Computed values

compound, space group, case, functional, "μ_e (AMSET, 300 K, second-best axis) [cm2/V·s]", relative contribution of polar optical phonons to electron scattering in the pure crystal at 300 K [%], polar optical phonon scattering rate of electrons in the pure crystal at 300 K [per ps], deformation potential Ξ of the conduction band [eV], ε_∞ used in AMSET, static dielectric constant ε_s (AMSET input)
CdNa4O3, Imm2, "temperature: 300, carriers: electrons, doping: 19", r²SCAN, 42, 98, 116.0, 0.9, 3.3, 9.9